DFT results

[SevenNet-0 (machine-learned potential)] AlTi2NbN4 (space group R3m): elastic constant C44 = 156.8 GPa, Poisson's ratio (Hill average) = 0.305, longitudinal speed of sound in a polycrystal = 8.776 km/s, transverse speed of sound in a polycrystal = 4.647 km/s, elastic Debye temperature = 722.9 K
[MACE-MPA-0 (machine-learned potential)] Ni7Pt2 (space group P-31m): elastic constant C44 = 79.75 GPa, Poisson's ratio (Hill average) = 0.322, longitudinal speed of sound in a polycrystal = 5.218 km/s, transverse speed of sound in a polycrystal = 2.673 km/s, elastic Debye temperature = 387.1 K
[PET-OMat-S (machine-learned potential)] Mo4Cr (space group I4/m): elastic constant C44 = 87.43 GPa, Poisson's ratio (Hill average) = 0.311, longitudinal speed of sound in a polycrystal = 6.259 km/s, transverse speed of sound in a polycrystal = 3.277 km/s, elastic Debye temperature = 442.6 K
[rigid-ion Morse (force field)] Sc2MnTiO6 (space group R3): elastic constant C44 = 85.21 GPa, Poisson's ratio (Hill average) = 0.285, longitudinal speed of sound in a polycrystal = 8.362 km/s, transverse speed of sound in a polycrystal = 4.585 km/s, elastic Debye temperature = 675.1 K
[SevenNet-l3i5 (machine-learned potential)] La5KS8 (space group I-4): elastic constant C44 = 27.92 GPa, Poisson's ratio (Hill average) = 0.303, longitudinal speed of sound in a polycrystal = 4.630 km/s, transverse speed of sound in a polycrystal = 2.462 km/s, elastic Debye temperature = 282.2 K
[PET-OMat-S (machine-learned potential)] HgCd5S2Te4 (space group P3m1): elastic constant C44 = 11.86 GPa, Poisson's ratio (Hill average) = 0.342, longitudinal speed of sound in a polycrystal = 3.171 km/s, transverse speed of sound in a polycrystal = 1.554 km/s, elastic Debye temperature = 162.2 K
[SevenNet-0 (machine-learned potential)] Nb3MoRu2 (space group P4/mmm): elastic constant C44 = 38.88 GPa, Poisson's ratio (Hill average) = 0.436, longitudinal speed of sound in a polycrystal = 4.878 km/s, transverse speed of sound in a polycrystal = 1.648 km/s, elastic Debye temperature = 219.2 K
[SevenNet-l3i5 (machine-learned potential)] MgY2HfO6 (space group R3): elastic constant C44 = 63.34 GPa, Poisson's ratio (Hill average) = 0.285, longitudinal speed of sound in a polycrystal = 5.949 km/s, transverse speed of sound in a polycrystal = 3.263 km/s, elastic Debye temperature = 460.0 K
[PET-OMat-S (machine-learned potential)] Fe3Zn (space group R-3m): elastic constant C44 = 72.79 GPa, Poisson's ratio (Hill average) = 0.263, longitudinal speed of sound in a polycrystal = 5.349 km/s, transverse speed of sound in a polycrystal = 3.032 km/s, elastic Debye temperature = 448.8 K
[MACE-MPA-0 (machine-learned potential)] MnZn (space group P4/mmm): elastic constant C44 = 103.9 GPa, Poisson's ratio (Hill average) = 0.269, longitudinal speed of sound in a polycrystal = 4.932 km/s, transverse speed of sound in a polycrystal = 2.772 km/s, elastic Debye temperature = 385.1 K
[PET-OMAD-S (machine-learned potential)] YScCS (space group P63mc): elastic constant C44 = 88.50 GPa, Poisson's ratio (Hill average) = 0.205, longitudinal speed of sound in a polycrystal = 7.109 km/s, transverse speed of sound in a polycrystal = 4.332 km/s, elastic Debye temperature = 557.2 K
[rVV10] V5WFe4 (space group P4/mmm): elastic constant C44 = 65.35 GPa, largest spin moment on one atom = 1.050 μB, magnetocrystalline anisotropy (positive for an easy axis) = -0.002 meV/atom, magnetocrystalline anisotropy per volume (positive for an easy axis) = -0.028 MJ/m³, orbital moment of the most magnetic element = 0.023 μB, Poisson's ratio (Hill average) = 0.350
[MACE-MPA-0 (machine-learned potential)] RbCuCrTe2 (space group I-4m2): elastic constant C44 = 11.60 GPa, Poisson's ratio (Hill average) = 0.253, longitudinal speed of sound in a polycrystal = 2.780 km/s, transverse speed of sound in a polycrystal = 1.599 km/s, elastic Debye temperature = 171.3 K
[MACE-MPA-0 (machine-learned potential)] Cs2CuAuCl2Br4 (space group I4/mmm): elastic constant C44 = 1.76 GPa, Poisson's ratio (Hill average) = 0.344, longitudinal speed of sound in a polycrystal = 2.018 km/s, transverse speed of sound in a polycrystal = 0.983 km/s, elastic Debye temperature = 100.8 K
[PET-OMAD-S+D3(BJ) (machine-learned potential)] Ba4AsTe2Br (space group I4/mmm), on the lattice of Ba4SbTe2Br: elastic constant C44 = 11.46 GPa, Poisson's ratio (Hill average) = 0.240, longitudinal speed of sound in a polycrystal = 3.172 km/s, transverse speed of sound in a polycrystal = 1.856 km/s, elastic Debye temperature = 179.9 K
[SevenNet-0 (machine-learned potential)] Zn2GePbP4 (space group I-4): elastic constant C44 = 22.57 GPa, Poisson's ratio (Hill average) = 0.358, longitudinal speed of sound in a polycrystal = 4.031 km/s, transverse speed of sound in a polycrystal = 1.893 km/s, elastic Debye temperature = 223.3 K
[SevenNet-l3i5 (machine-learned potential)] SrLaZn2Si2 (space group P-3m1): elastic constant C44 = 22.56 GPa, Poisson's ratio (Hill average) = 0.297, longitudinal speed of sound in a polycrystal = 4.347 km/s, transverse speed of sound in a polycrystal = 2.336 km/s, elastic Debye temperature = 271.3 K
[SevenNet-l3i5 (machine-learned potential)] NaRhCl6 (space group R-3): elastic constant C44 = 4.34 GPa, Poisson's ratio (Hill average) = 0.341, longitudinal speed of sound in a polycrystal = 2.387 km/s, transverse speed of sound in a polycrystal = 1.172 km/s, elastic Debye temperature = 131.1 K
[optB88-vdW] RbKZnTe (space group F-43m), on the lattice of RbKHgTe: elastic constant C44 = 9.80 GPa, Poisson's ratio (Hill average) = 0.269, longitudinal speed of sound in a polycrystal = 2.741 km/s, transverse speed of sound in a polycrystal = 1.541 km/s, elastic Debye temperature = 153.5 K
[MACE-MPA-0 (machine-learned potential)] Cu10AlSn (space group P-62m): elastic constant C44 = 40.03 GPa, Poisson's ratio (Hill average) = 0.349, longitudinal speed of sound in a polycrystal = 4.662 km/s, transverse speed of sound in a polycrystal = 2.246 km/s, elastic Debye temperature = 320.2 K
[PET-OMAD-S (machine-learned potential)] TaRu4Al3 (space group P4/mmm): elastic constant C44 = 113.4 GPa, Poisson's ratio (Hill average) = 0.287, longitudinal speed of sound in a polycrystal = 5.980 km/s, transverse speed of sound in a polycrystal = 3.271 km/s, elastic Debye temperature = 453.6 K
[SevenNet-0 (machine-learned potential)] Sn2GePb (space group I-42d): elastic constant C44 = 5.24 GPa, Poisson's ratio (Hill average) = 0.420, longitudinal speed of sound in a polycrystal = 2.585 km/s, transverse speed of sound in a polycrystal = 0.959 km/s, elastic Debye temperature = 98.49 K
[MACE-MPA-0 (machine-learned potential)] YTaN2O (space group P4mm), at 10 GPa: elastic constant C44 = 27.83 GPa, Poisson's ratio (Hill average) = 0.364, longitudinal speed of sound in a polycrystal = 5.191 km/s, transverse speed of sound in a polycrystal = 2.403 km/s, elastic Debye temperature = 343.0 K
[PET-OMat-S (machine-learned potential)] Ni3CoInBi (space group P-6m2): elastic constant C44 = 16.48 GPa, Poisson's ratio (Hill average) = 0.411, longitudinal speed of sound in a polycrystal = 3.920 km/s, transverse speed of sound in a polycrystal = 1.527 km/s, elastic Debye temperature = 210.7 K
[MACE-MPA-0 (machine-learned potential)] Ag2InO4 (space group I41/a): elastic constant C44 = 29.30 GPa, Poisson's ratio (Hill average) = 0.354, longitudinal speed of sound in a polycrystal = 4.799 km/s, transverse speed of sound in a polycrystal = 2.282 km/s, elastic Debye temperature = 329.9 K
[PET-OMat-S (machine-learned potential)] Fe3GaGe2 (space group P6/mmm): elastic constant C44 = 55.70 GPa, Poisson's ratio (Hill average) = 0.250, longitudinal speed of sound in a polycrystal = 5.589 km/s, transverse speed of sound in a polycrystal = 3.226 km/s, elastic Debye temperature = 437.5 K
[MACE-MPA-0 (machine-learned potential)] Ba2Zn2As2O (space group I4/mmm): elastic constant C44 = 17.34 GPa, Poisson's ratio (Hill average) = 0.260
[HSE06] NiCuGaAl (space group F-43m): elastic constant C44 = 99.81 GPa, Poisson's ratio (Hill average) = 0.342
[PET-OMat-S (machine-learned potential)] CrCo5 (space group P-62m): elastic constant C44 = 95.30 GPa, Poisson's ratio (Hill average) = 0.195, longitudinal speed of sound in a polycrystal = 5.699 km/s, transverse speed of sound in a polycrystal = 3.506 km/s, elastic Debye temperature = 521.1 K
[MACE-MPA-0 (machine-learned potential)] LuOs2Ge2 (space group I4/mmm): elastic constant C44 = 25.21 GPa, Poisson's ratio (Hill average) = 0.380, longitudinal speed of sound in a polycrystal = 4.082 km/s, transverse speed of sound in a polycrystal = 1.793 km/s, elastic Debye temperature = 231.1 K
[PBEsol] Ga2Al2As3Sb (space group P3m1): elastic constant C44 = 29.50 GPa, Poisson's ratio (Hill average) = 0.266, Vickers hardness (empirical estimate) = 5.439 GPa, longitudinal speed of sound in a polycrystal = 4.934 km/s, transverse speed of sound in a polycrystal = 2.786 km/s, elastic Debye temperature = 319.2 K
[vdW-DF-cx] BaPbBr (space group R-3m): elastic constant C44 = 20.70 GPa, Poisson's ratio (Hill average) = 0.329